F6 Na1 Pd1 Tl2 (space group I4/mmm) by r2SCAN => volume 15.6 Å³ per atom